According to rev-vdW-DF2, the reaction MoCp2* + O* → Mo(Cp)* + cyclo[CH(O)CHCHCHCH]* on Mo(321) (remark: this method puts whole depositions too far uphill) has a reaction energy E_rxn, non-interacting separate adsorbates of 1.38 eV.
According to r2SCAN, polar orthorhombic (Pca21) ZrO2 with Nb on 12.5% of the cation sites and N on 6.25% of the anion sites (stress-free, one quasi-random Zr28Nb4O60N4 cell) (remark: not checked against measurements) has a mean electronic dielectric constant of 5.47.
At the r2SCAN-D4//ωB97X-D3(BJ) level, the gas-phase addition Ta((CH3)3CN)(N(CH3)2)3 + HI → Ta((CH3)3CNH)(N(CH3)2)3I (remark: not checked against measurements) shows a ΔH_r(T = 298 K) of -145.2 kJ mol⁻¹.
At the PBEsol ΔSCF on r2SCAN+rVV10 geometries level, a C atom (bonded to H, 2 C and Pt, and to Ir of the surface) of intact adsorbed Pt(MeCp)Me3 on Ir(111) with one fcc-bound O atom per four top-layer Ir atoms (2×2 periodicity) (surface concentration Γ = 0.98 nm⁻²) (remark: its lab check passed, but had no case like this) shows a C 1s core-electron binding energy (CEBE) from E_F on a scale anchored to one measured line of 284.50 eV.
At the r2SCAN with spin–orbit coupling + Boltzmann transport with a constant relaxation time level, Al8Cu4Y (I4/mmm) (r2SCAN lattice parameters and atomic positions) (remark: the same calculation in r2SCAN missed its lab check on Hall coefficients for a constant mean free path; a component's sign depends on the scattering that is assumed) shows an initial slope dρ_H/dB of the ordinary Hall resistivity for B ∥ a at 295 K (negative if electron-like) of 4.60 ×10⁻¹⁰ m³/C, a R_H (ordinary, B → 0, B ∥ c, T = 295 K, negative if electron-like) of 1.65 ×10⁻¹⁰ m³/C and a direction-averaged initial slope dρ_H/dB of the ordinary Hall resistivity at 295 K (negative if electron-like) of 3.62 ×10⁻¹⁰ m³/C.
According to DD-PBE0 on HSE06 geometries, the Mg-vacancy pair (MgHf–VO) in m-hafnium oxide (charge -1, spin 1/2, on the O site with 3 Hf at a mean 2.08 Å, about C1 symmetry, nucleus: O with 3 Hf at 2.08 to 2.21 Å and 1 Mg at 2.33 Å, 4.43 Å from the atom with the most spin) has a ¹⁷O isotropic hyperfine coupling constant of -14.2 MHz, a ¹⁷O anisotropic hfi parameter (A∥ − a)/2 of -4.08 MHz, an oxygen-17 quadrupole coupling constant (QCC) of 1.49 MHz and a Voronoi spin population of the atom of 0.050 electrons.
At the r2SCAN+rVV10 level, a single layer of NbOI2-type NbOCl2 (at -2% strain along the halogen-bridged axis with the other axis held, relaxed from a polar start) (remark: this method missed its lab check) shows a polar displacement of the metals along the metal-oxygen chain axis of 0.119 Å.
At the transition-state theory on RPBE//r2SCAN+rVV10 level, the reaction O-H* + HfCl4 → O-HfCl3* + HCl (first ligand exchange) on hydroxyl-covered β-Ga2O3(010) surface bearing 5.8 terminal and 5.8 bridging OH groups nm⁻² (surface cell area 1.37 nm²) (remark: r2SCAN+rVV10 missed its lab check on barriers; a higher saddle may lie on the way; the products lie above the transition state) shows a log10 of the rate coefficient in s⁻¹ for crossing the barrier out of the adsorbed state at 100 °C of -6.4, a log10 of the rate coefficient in s⁻¹ for crossing the barrier out of the adsorbed state at 200 °C of -2.2, a log10 of the rate coefficient in s⁻¹ for crossing the barrier out of the adsorbed state at 300 °C of 0.5 and a log10 of the rate coefficient in s⁻¹ for crossing the barrier out of the adsorbed state at 400 °C of 2.4.
According to r2SCAN+rVV10, Mo6 cluster adsorbed on clean GaN(10-10) (unreacted with the surface) (remark: this method missed its lab check; a larger cell may hold a lower, longer shape; the flat form isn't level) has an energy of the heaped or upright form less the flat-lying form of 0.72 eV.
According to HSE06 on r2SCAN geometries, an O atom (bonded to 2 Ga and 2 Zn at 1.90 to 2.18 Å) in a-InGaZnO4 (cooling rate 3 K/ps) (non-defective cell, melt-quench realization 3) (remark: such values missed their lab check; a learned potential made the glass) has a ¹⁷O QCC (C_Q) of 4.16 MHz.
According to rev-vdW-DF2, substitutional Sb at the Mo site 2.4 Å below the Si-terminated Mo3Si(110) surface (remark: metastable, as a structure with a displaced host atom lies over 1 eV lower) has a Sb height above the topmost atoms of the clean surface of -2.29 Å, an off-centre displacement of the antimony atom of 0.09 Å, a r(Sb–nearest Mo) of 2.57 Å, a r(Sb–nearest Si) of 2.64 Å, a Bader effective charge of Sb of -0.05 e and a largest atomic displacement in the host lattice of 0.18 Å.
At the r2SCAN+rVV10 level, the reaction B-N + HF → B-F + H-N of one molecule with one B-N bond in amorphous SiBCN with 8% H (modelled as Si28B24N54C8H10) (at one 1.43 Å bond picked as typical, with the attacked B bonded to 3 N, and the leaving N to 3 B at angles of 111° and 123° to the bond) (remark: barely checked against measurements; the glass is a bond-switching model; this glass's gap and easiest reactions may be those of defects; probably about 0.2 eV too low, to judge by coupled cluster on molecules; the attacked bond doesn't fully break) shows an E_TS (vs. free gas + empty glass) of 0.61 eV and a reaction barrier measured from the molecule's most stable state beside the bond of 1.49 eV.
At the r2SCAN level, an O atom (bonded to 1 In and 3 Zn; 2.84 Å from the defect) at interstitial H (charge -1; as H on metal; nearest metals Zn at 1.7 Å, Zn at 1.8 Å, Zn at 2.2 Å, Zn at 2.7 Å and Zn at 2.9 Å) in amorphous In-Ga-Zn oxide (In:Ga:Zn = 1:1:4) (remark: not checked against measurements; a learned potential made the glass; usually not the lowest form at this charge; without the cell's charged background, about 0.2 eV higher per unit of positive charge; with the core hole its sign may differ) shows an initial-state O 1s core-level binding energy shift relative to the O average in the defect-free film of -0.07 eV and an O 1s binding energy shift without final-state effects, relative to the same atom in the absence of the defect of 0.02 eV.
At the DD-PBE0 on HSE06 geometries level, a Si interstitial (Si_i) in zinc blende Si0.5Ge0.5 (an ordered alloy, charge -1, spin 1/2, about C1 symmetry, nucleus: Ge with 2 Ge at 2.39 to 2.59 Å and 2 Si at 2.53 to 2.55 Å, part of the defect and with the most spin) (remark: the state is in doubt; probably depends on the cell's size) shows a Voronoi spin population of the atom of 0.128 electrons.
According to r2SCAN, a freestanding 3.06-nm-thick (111)-oriented thin film of titanium nitride (Fm-3m) (25-atomic-layer slab, Ti termination on both surfaces, 300 K, current ∥ [10-1], atomic-sphere projection) (remark: magnetic here, unlike the bulk, perhaps spuriously) has a G_layer/G_total (ballistic, layer 13 from the top, Ti) of 7.7 %.
At the r2SCAN on r2SCAN+rVV10 geometries level, a Cl atom (bonded to Hf, and to Si of the surface) of intact adsorbed HfCl4 on bare NiSi(010), in the setting Pnma, whose b is the shortest axis (coverage 0.89 per nm²) (remark: the thin slab distorts; the surface is metastable, as it has a lower form) shows a Bader effective charge of chlorine in the ground state of -0.73 e, a Bader charge of Cl with the core hole (hole charge included) of -0.08 e and an adsorbate Bader electron gain in the core-hole state (overstates charge transfer) of 0.48.